Simulation summary

crystal, symmetry, system, functional, result
Mg4Zn4P12ON24, P-43m, -, r2SCAN+rVV10, E_form -0.84 eV/atom
La₃ZnAlSeS₆, P2₁, -, r2SCAN+rVV10, ρ 4.62 g/cm^3; formation energy with respect to competing phases 9 meV atom⁻¹; energy of cohesion 5.28 eV/atom
Ac5RuS4, I4/m, -, r2SCAN meta-GGA, E_form -1.84 eV/atom
Lu17Al15O48, P-1, -, r2SCAN meta-GGA, formation energy with respect to competing phases 31 meV atom⁻¹
Ba₂Ca₂MgSi₂N₆, C2/c, -, HSE06 hybrid DFT, calculated minimum direct band gap 3.48 eV; calculated SOC-corrected band gap 3.25 eV
niobium manganese iron silicide (Nb₂Mn₂FeSi), Cmcm, -, r2SCAN meta-GGA, average vacancy-set energy 2.71 eV
ruthenium platinum arsenide (RuPtAs), Fm3̄m, (111) surface, r2SCAN+rVV10, work function Φ 4.78 eV
Ge₃TeSe₂, Pnma, -, HSE06 hybrid DFT, calculated minimum direct band gap 0.97 eV; calculated SOC-corrected band gap 0.91 eV